Computed values

Formula & Space group & System & Functional & Remark & Mean phonon-defect scattering rate at 2 THz (mass perturbation only) [ns⁻¹] & Mean phonon-defect scattering rate at 3 THz (mass perturbation only) [ns⁻¹] & Mean phonon-defect scattering rate at 4 THz (mass perturbation only) [ns⁻¹] & Mean phonon-defect scattering rate at 6 THz (mass perturbation only) [ns⁻¹] & Mean phonon-defect scattering rate at 8 THz (mass perturbation only) [ns⁻¹] & Mean phonon-defect scattering rate at 12 THz (mass perturbation only) [ns⁻¹] \\
\hline
4H-SiC & P63mc & Al on C's site, 4H polytype, hexagonal (h) C site, charge -1, no free-carrier scattering, 1e20 defects/cm³ & PBEsol (partly with r2SCAN force constants) + T-matrix and Boltzmann transport & the same calculation in r2SCAN missed its lab check on dopants that give free carriers; from a small supercell, whose images affect the defect strongly & 0.024 & 0.13 & 0.45 & 3.3 & 18 & 9.8 \\